DFT results

Formula & Space group & System & Method & Remark & Surface energy [J/m2] \\
\hline
Cu₄S₃(112̄0) surface & P6₃/m, No. 176 & - & DFT (PBEsol) & - & 0.45 \\
Ge₃O₁₆Ti₃Zn₄(1 0 0) surface & P1, No. 1 & - & DFT (r2SCAN) & - & 1.07 \\
Ir₂Na₂O₇(1 0 1) surface & I4₁md, No. 109 & - & DFT (r2SCAN) & - & 1.01 \\
FePd₁₃(1 1 1) surface & C2/m, No. 12 & - & DFT (r2SCAN) & - & 1.63 \\
Ru₅Si(0001) surface & P6̄2m, No. 189 & - & DFT (r2SCAN) & - & 2.15 \\
LiSr4SiS4 & Pban & (021) surface & DFT (r2SCAN) & - & 0.50 \\
AcCu₃(101̄7) surface & R3̄m, No. 166 & - & r2SCAN+rVV10 & - & 1.26 \\
Zn4In3GaAs4Te4 & P1 & (21-1) surface & r2SCAN+rVV10 & - & 0.59 \\
Ba3GeO5 & P4/ncc & (211) surface & DFT (r2SCAN) & - & 0.86 \\
Li2BaTiSe4 & I-42m & (001) surface & r2SCAN+rVV10 & - & 0.53 \\
CoCuS₄Zn₂(1 1 0) surface & I4̄2m, No. 121 & - & DFT (r2SCAN) & - & 0.62 \\
Ga₃Ge₄Pt₃(1 1 0) surface & Im3̄m, No. 229 & - & DFT (r2SCAN) & - & 0.80 \\
AlNaNi₂O₆(0 0 1) surface & P2/m, No. 10 & non-spin-polarized & r2SCAN+U+rVV10 & - & 0.27 \\
Cu₂HO₃SSeY₂(0001) surface & R3̄m, No. 166 & - & r2SCAN+D4 & - & 0.23 \\
La₂PbSe₄(2 1 1) surface & I4̄2d, No. 122 & - & r2SCAN+rVV10 & - & 0.71 \\
CdH₆N₂O₆P₂(2 0 1) surface & P2₁, No. 4 & - & r2SCAN+D4 & - & 0.64 \\
AlMnZr(0 0 1) surface & Imma, No. 74 & - & DFT (r2SCAN) & - & 2.03 \\
O₅Ta₂(1 1 0) surface & I4̄, No. 82 & - & DFT (r2SCAN) & - & 1.33 \\
GdFeO3-type O₃VY(0 1 0) surface & - & - & DFT (r2SCAN) & - & 1.50 \\
As₈Ga₂Li₄SiZn₅(1 1 2) surface & P4̄2m, No. 111 & - & DFT (r2SCAN) & may be polar & 0.76 \\
Ag₃GaMg₂(0 0 1) surface & Cmmm, No. 65 & - & DFT (r2SCAN) & - & 0.77 \\
CuGe₂Ni₅(1 0 0) surface & I4/mmm, No. 139 & non-spin-polarized & DFT (r2SCAN) & - & 1.93 \\
Co₂GaGeSc₄(3 1 2) surface & P4/mmm, No. 123 & - & DFT (r2SCAN) & - & 1.67 \\
Sr12Ca4BiAs3Te10 & Pm & (010) surface & r2SCAN+rVV10 & - & 0.80 \\
Mo3Ir & Pm-3n & (110) surface & DFT (PBEsol) & - & 3.23 \\
BeKP(112̄3) surface & P6₃/mmc, No. 194 & - & DFT (r2SCAN) & - & 0.58 \\
γ-GaSe & R3m & (0001) surface & r2SCAN+rVV10 & - & 0.13 \\
CaCdO2 & Pnma & (102) surface & DFT (r2SCAN) & - & 1.02 \\
pyrochlore Bi₂O₇Pt₂(3 3 1) surface & - & - & DFT (r2SCAN) & may be polar & 1.09 \\
CdSe3I2 & P-1 & (01-6) surface & DFT (r2SCAN) & - & 0.07 \\
Cu₂SeTe₂(0 1 1) surface & P1̄, No. 2 & - & DFT (r2SCAN) & - & 0.20 \\
B₂BiO₆Sc(101̄7) surface & R3̄, No. 148 & - & DFT (r2SCAN) & - & 0.71 \\